DFT results

* KLiNp2Cl8 (space group P-1): HSE06 calculated band gap Eg 3.34 eV
* ErCoC2 (space group Amm2): r²SCAN real part ε1 of the complex permittivity for 633 nm light 5.4, absorptive part ε2 of the complex permittivity for 633 nm light 13
* Na2Zn3SnP4 (space group Cm): r²SCAN splitting of the top two valence bands 0.06 eV
* V3MoRu (space group C2/m): r²SCAN CIELAB lightness 82, CIELAB a* 1, colour coordinate b* 0.00, CIELAB chroma C* 1
* MgPt6Al (space group P4/mmm): r²SCAN C11 307 GPa, C12 186 GPa, C13 182 GPa, C33 313 GPa, C44 118 GPa, C66 118 GPa
* La3Mg2Pt3 (space group P6_3/mcm): r²SCAN number of interstitial electrons per formula unit 0.10
* Ho2RhIn8 (space group P4/mmm): r²SCAN avg. Bader charge (Ho) 1.37 e, avg. Bader charge (Rh) -0.99 e, avg. Bader charge (In) -0.22 e
* La2NiAl10 (space group I4/mmm): r²SCAN bulk modulus K 81 GPa
* Ba3SrGa (space group C2/m): r²SCAN Vzz(Sr) -3.35 ×10²¹ V/m², ηQ(Sr) 0.96, unsigned quadrupole coupling constant (QCC) of Sr 24.7 MHz, highest Sr NQR frequency 3.79 MHz, Vzz(Ga) -3.26 ×10²¹ V/m², ηQ(Ga) 0.28
* CuInAt4 (space group I-4): r2SCAN+rVV10 energy above hull (E_hull) 0.0 meV per atom, density 7.01 g/cm³, formation energy with SOC -0.205 eV/atom
* Ti2Ni3Zn2 (space group R-3m): r²SCAN CIELAB lightness 75, CIELAB a* 1, colour coordinate b* -1, CIELAB chroma C* 1
* Ba2Ga3Al4Si (space group P-4m2): r²SCAN optical absorption per unit volume of a small spherical particle in water between 400 and 700 nm 11 μm²/μm³, optical absorption per unit volume of a small spherical particle in water between 700 and 1350 nm 4.8 μm²/μm³
* TaVSe3 (space group C2/m): r2SCAN+rVV10 net magnetization 0.00 Bohr magnetons per atom
* TiAg2 (space group P4/nmm): r²SCAN atomic volume 17.2 A^3/atom
* Ba2MgAgAu (space group P4/nmm): r²SCAN calculated electronic band gap Eg with SOC included 0.00 eV
* Ba3Ga2Si3 (space group Cmcm): r²SCAN plasma frequency 1.93 eV, root-mean-square Fermi velocity 3.79 ×10⁵ m/s, ρ0λ product 54.4 ×10⁻¹⁶ Ω m², smallest principal plasma frequency 1.08 eV, maximum Drude plasma frequency 2.82 eV, ρ × λ (best axis) 27.4 ×10⁻¹⁶ Ω m²
* Nd3Pt2 (space group R-3): r²SCAN bulk modulus K 72 GPa
* Li3NiCo2O6 (space group C2/m): r2SCAN+U atomic volume 8.1 A^3/atom
* LaPdZnGa2 (space group I-4m2): r²SCAN closest Ga–Ga contact distance 2.51 angstrom, dNN(Pd–Ga) 2.55 angstrom, dNN(Zn–Ga) 2.55 angstrom, dNN(La–Ga) 3.35 angstrom
* C11H7Cl2NS (space group P2_1): r2SCAN+rVV10 C46 0.4 GPa
* C12H12FeO6 (space group P2_1/c): r2SCAN+rVV10 opposite-spin valence band edge below the VBM 1.50 eV, CBM offset between the two spin channels 0.12 eV
* Zr2CoZn (space group P4/mmm): r²SCAN (remark: metallic, and in good metals electrons carry most of the heat) K/μ 2.20, speed of longitudinal sound waves 5.19 km/s, shear-wave speed cs 2.76 km/s, vm 3.09 km/s, Debye temperature (ΘD) 354 K, κ_min 0.89 W/(m K)
* K8SrTe6 (space group I-42m): r2SCAN+rVV10 unsigned quadrupole coupling constant (QCC) of Sr 42.3 MHz, highest Sr NQR frequency 7.04 MHz
* Li3Pd2Ga3 (space group R3m): r²SCAN real part ε1 of the complex permittivity for 633 nm light -10, absorptive part ε2 of the complex permittivity for 633 nm light 5.7